Calculated properties

## ordered CdS₀.₅Se₀.₅ (P4̄m2)
optB86b-vdW results
volume: 27 A^3/atom

## PbZn₃STe₃ (R3m)
DFT-HSE06 results
computed E_gap: 0.7 eV

## B₄PAs₂Sb (Pmm2)
DFT-PBEsol results
remark: without LO-TO splitting
highest phonon wavenumber at q = 0 (without LO–TO splitting): 756 1/cm

## GeSi7 (Amm2)
DFT (LDA) results
computed minimum direct band gap: 0.507 eV

## Sr₂Ge₃Al₅ (P4̄m2)
PET-MAD-S 1.6 (machine-learned potential) results
E_form: -0.3 eV/atom

## MgSc₂HfO₆ (R3)
mBEEF results
E_form: -3.6 eV/atom

## Ta₂WZrC₄ (Cmmm), at the lattice parameters of Ta₂WTiC₄
DFT-PBEsol results
density of states within about 0.2 eV of the Fermi energy: 0.282 states/eV per atom

## I3BrCl4 (Pm)
HSE06+D3(BJ) results
volume: 36 A^3/atom

## Ni₃Sb (P6₃/mmc)
r²SCAN+SOC results
density of states within about 0.2 eV of the Fermi energy: 0.747 states/eV per atom

## RuNiCuAl₂ (I4mm), uniaxial [110] strain of -1.2%
DFT-PBEsol results
volume: 12 A^3/atom

## RhZr2 (I4/mcm)
DFT-PBEsol results
E_form: -0.6 eV/atom

## AlZr₆Sn (P6̄m2)
DFT-PBEsol results
volume: 21 A^3/atom

## ScAu₄Al (F4̄3m)
OFR2 results
density of states within about 0.2 eV of the Fermi energy: 0.267 states/eV per atom

## K₃AuO₂ (Ibam)
DFT-HSE06 results
volume: 21 A^3/atom

## LuAuSi (P6₃mc)
DFT-PBEsol results
ρ: 11.86 g/cm^3
mean nearest-neighbour (NN) spacing: 2.655 Å
lattice constant a: 4.296 Å
cell length c: 7.005 Å
average distance from the Lu site to its 12 nearest neighbors: 3.045 Å

## RbTaOI₂Br₂ (C2)
MVS results
remark: doubtful
directional harmonic mean hole mass ⟨1/mh*⟩⁻¹: 0.794 mₑ